DFT results

Formula  Case  Method  Remark  Result
Si(100)-(2×1) surface made up of H–Si–Si–NH2 dimers with all NH2 groups on one side of the row  band of the Si-H stretch of SiH bonded to three Si (one mode per cell) at the reacting site before the step N-H* + SiMe3(NMe2) → N-SiMe3* + HNMe2, cell covering 1.2 square nanometres  DFT (PBEsol)  not checked against measurements; rough, from few k-points  infrared intensity (per cell, summed over both in-plane directions) 38 km/mol
α-cristobalite SiO2(101) with a single-silanol density of 4.9 nm⁻²  band of the antisymmetric C-H stretch of CH3 bonded to N (the highest in wavenumber of 3 such; one mode per cell) at the reacting site after the step O-H* + Mo(NtBu)2(NMe2)2 → O-Mo(NtBu)2(NMe2)* + HNMe2, cell covering 1.6 square nanometres  DFT (PBEsol)  not checked against measurements; the product may have lower forms  infrared intensity (per cell, field normal to the surface) 0.5 km/mol
(0001) surface of β-Si3N4 bearing 6.0 NH2 and 6.0 NH per square nanometer  band of the wag of NH2 bonded to Hf and Si (the higher in wavenumber of 2 such; one mode per cell) at the reacting site after the step N-H* + Hf(OMe)4 → N-Hf(OMe)3* + MeOH, cell covering 1.5 square nanometres  DFT (PBEsol)  not checked against measurements; the product may have lower forms  infrared intensity (per cell, field normal to the surface) 60 km/mol
Ge(100)-(2×1) surface made up of H–Ge–Ge–OH dimers with all OH groups on one side of the row  band of the Ge-O stretch of OH bonded to Ge (4 modes per cell), cell covering 1.3 square nanometres  rev-vdW-DF2  not checked against measurements  infrared intensity (per cell, field normal to the surface) 89 km/mol
(-111)-oriented monoclinic HfO2 with a bare surface  band of the Mo-O stretch of O bonded to Hf and Mo (the lower in wavenumber of 2 such; one mode per cell) at the reacting site after the step MoO2Cl2 → MoO2Cl* + Cl*, cell covering 1.3 square nanometres  r2SCAN+rVV10  not checked against measurements; the product may have lower forms  infrared intensity (per cell, field normal to the surface) 20 km/mol
hydroxylated alpha-Al2O3 (0001) carrying 15.3 × 10¹⁴ bridging OH/cm²  band of the antisymmetric deformation of CH3 bonded to Si (6 modes per cell) at the reacting site after the step O-H* + SiMe3(NMe2) → O-SiMe3* + HNMe2, cell covering 1.4 square nanometres  DFT (PBEsol)  not checked against measurements; the product may have lower forms; rough, from few k-points  infrared intensity (per cell, summed over both in-plane directions) 1.7 km/mol